Calculated properties

Task: estimate the DFT-r2SCAN result for an O atom (bonded to 1 In and 2 Ga; 2.58 Å from the defect) at an O vacancy holding two H (charge +2; as one H on metal and a hydroxyl; the missing O was bonded to 3 In and 1 Zn; nearest metals In at 2.1 Å, In at 2.1 Å, In at 2.6 Å, Zn at 2.7 Å and Ga at 3.2 Å) in a-InGaZnO₄ (cooling rate 3 K/ps) (remark: not checked against measurements; a learned potential made the glass; without the cell's charged background, about 0.2 eV higher per unit of positive charge; with the core hole its sign may differ).
Answer: initial-state contribution to the O 1s binding energy shift from the average over O atoms in the defect-free film -0.29 eV and initial-state ΔBE(O 1s) vs. the same atom without the defect 0.11 eV